Computed values

DFT (PBEsol) run on PtNiSi₂ (Pmc2₁, no. 26) finished: density of states N(E) averaged over approximately E_F ± 0.2 eV = 0.247 states/eV per atom
HSE06@PBE run on BiNbBr₈ (C2/m, no. 12), (001) in-plane biaxial strain of +1.5%, no out-of-plane cell relaxation finished: calculated E_g (direct) = 1.430 eV
WC run on PtB (P6₃/mmc, no. 194) finished: calculated E_gap = 0.00 eV
WC run on TiVO₃ (R3̄, no. 148) finished: calculated E_g (direct) = 0.492 eV
r2SCAN+rVV10 run on GeSn₂N₄ (I4̄2d, no. 122), at p = 16 GPa finished: lowest q = 0 optical phonon frequency ν_opt (minus sign if imaginary) = 89.99 1/cm
DFT (PBEsol) run on Ga₂B₃P₅ (Imm2, no. 44), under uniaxial strain of -1.2% in the [001] direction finished: average electron effective mass = 0.36 m_0
CHGNet 0.3.0 (machine-learned potential) run on WRuO4 (Pmmm) (remark: doubtful: it relaxed to a cell whose proportions differ from the given one's by over 8%) finished: volume per atom = 11.6 Å3/atom
DFT (PBEsol) run on D03 Fe₃Al, at p = 12 GPa finished: volume per atom = 10.8 Å3/atom